Simulation summary

rhombohedral YTaC<sub>2</sub> (R-3m), (11-20) face, 6.5 Å thick film | LDA | mean density of states in a window of roughly ±0.2 eV centred on E<sub>F</sub> 0.224 states/eV per atom
orthorhombic Fe<sub>2</sub>PtCo (Pmmm), (110) face, 4.2 Å thick film | rSCAN | mean density of states in a window of roughly ±0.2 eV centred on E<sub>F</sub> 0.769 states/eV per atom | spin polarization ratio near the Fermi energy -64.15 % | maximum spin magnetic moment on a single atom 3.170 Bohr magnetons
orthorhombic Ni<sub>2</sub>GaSb (Pmn2<sub>1</sub>), (100) face, 5.5 Å thick film | PBE | mean density of states in a window of roughly ±0.2 eV centred on E<sub>F</sub> 0.653 states/eV per atom
hcp lanthanum (P6<sub>3</sub>/mmc), (0001) face, 8.9 Å thick film | rev-vdW-DF2 | mean density of states in a window of roughly ±0.2 eV centred on E<sub>F</sub> 2.275 states/eV per atom
TiCrSb<sub>2</sub>, thin film exposing the (10-10) face, thickness ~14 Å, As replacing the outermost Sb atoms | r2SCAN (remark: doubtful) | mean density of states in a window of roughly ±0.2 eV centred on E<sub>F</sub> 0.440 states/eV per atom | spin polarization ratio near the Fermi energy -12.80 % | maximum spin magnetic moment on a single atom 3.091 Bohr magnetons
V2HfSi (Fm-3m) | PBEsol (remark: doubtful) | mean density of states in a window of roughly ±0.2 eV centred on E<sub>F</sub> 0.947 states/eV per atom | mean Fermi speed 1.909 10⁵ m/s
potassium hexafluororhodate(IV), thin film exposing the (10-10) face, thickness ~10 Å, Cs replacing the outermost K atoms | AM05 | mean density of states in a window of roughly ±0.2 eV centred on E<sub>F</sub> 0.819 states/eV per atom | spin polarization ratio near the Fermi energy -96.01 % | maximum spin magnetic moment on a single atom 0.642 Bohr magnetons
monoclinic RuNiSi<sub>4</sub> (C2/m), (100) face, 18.8 Å thick film | r2SCAN | mean density of states in a window of roughly ±0.2 eV centred on E<sub>F</sub> 0.296 states/eV per atom
C40 niobium disilicide (P6<sub>2</sub>22), (0001) face, 6.6 Å thick film | r2SCAN | mean density of states in a window of roughly ±0.2 eV centred on E<sub>F</sub> 0.812 states/eV per atom
C16 Zr<sub>2</sub>Ni (I4/mcm), (101) face, 6.1 Å thick film | PBE | mean density of states in a window of roughly ±0.2 eV centred on E<sub>F</sub> 1.265 states/eV per atom
Zn2C (P42/mnm), (001) surface, 8.2 Å film | optB86b-vdW | mean density of states in a window of roughly ±0.2 eV centred on E<sub>F</sub> 0.225 states/eV per atom
AgCu2Sn (P-6m2) | PBEsol | mean density of states in a window of roughly ±0.2 eV centred on E<sub>F</sub> 0.408 states/eV per atom | mean Fermi speed 9.483 10⁵ m/s
orthorhombic ZrVP (Pnma), (100) face, 6.6 Å thick film | PBEsol | mean density of states in a window of roughly ±0.2 eV centred on E<sub>F</sub> 0.757 states/eV per atom
tetragonal copper monoselenide (P4/nmm) | PBE+D3(BJ) | mean density of states in a window of roughly ±0.2 eV centred on E<sub>F</sub> 0.680 states/eV per atom
CoNi (P4/mmm), (110) surface, 5.2 Å film | LDA (VWN) | mean density of states in a window of roughly ±0.2 eV centred on E<sub>F</sub> 1.641 states/eV per atom | spin polarization ratio near the Fermi energy -73.29 % | maximum spin magnetic moment on a single atom 1.842 Bohr magnetons
LaCoSi (P4/nmm), (100) surface, 10.1 Å film | vdW-DF-C09 | mean density of states in a window of roughly ±0.2 eV centred on E<sub>F</sub> 0.567 states/eV per atom | maximum spin magnetic moment on a single atom 0.001 Bohr magnetons
monoclinic Ta<sub>2</sub>Nb<sub>2</sub>SSe<sub>7</sub> (Cm), two-dimensional (2D) nanosheet, 1-layer-thick film | PBE+D3(BJ) | mean density of states in a window of roughly ±0.2 eV centred on E<sub>F</sub> 0.592 states/eV per atom
monoclinic NiCu (C2/m), (001) face, 16.8 Å thick film | LDA (remark: doubtful) | mean density of states in a window of roughly ±0.2 eV centred on E<sub>F</sub> 1.128 states/eV per atom
TiZrC2 (P4/mmm), (110) surface, 20.5 Å film | r2SCAN+D3(BJ)-ATM | mean density of states in a window of roughly ±0.2 eV centred on E<sub>F</sub> 0.124 states/eV per atom
hexagonal TaMoCN (P-6m2), (11-20) face, 5.4 Å thick film | PBEsol | mean density of states in a window of roughly ±0.2 eV centred on E<sub>F</sub> 0.306 states/eV per atom
4H-Cu (P63/mmc), (0001) surface, 10.4 Å film | MS2 (remark: doubtful) | mean density of states in a window of roughly ±0.2 eV centred on E<sub>F</sub> 0.330 states/eV per atom
MnCoAl<sub>2</sub>, thin film exposing the (110) face, thickness ~8 Å, Sn replacing the outermost Al atoms | r2SCAN | mean density of states in a window of roughly ±0.2 eV centred on E<sub>F</sub> 0.490 states/eV per atom | spin polarization ratio near the Fermi energy -39.70 % | maximum spin magnetic moment on a single atom 3.028 Bohr magnetons
NaCl-type scandium bismuthide, (110) face, 14.7 Å thick film | PBE | mean density of states in a window of roughly ±0.2 eV centred on E<sub>F</sub> 0.306 states/eV per atom
cubic Tl<sub>2</sub>WCl<sub>6</sub> (Fm-3m), (111) face, 5.8 Å thick film | LDA | mean density of states in a window of roughly ±0.2 eV centred on E<sub>F</sub> 1.229 states/eV per atom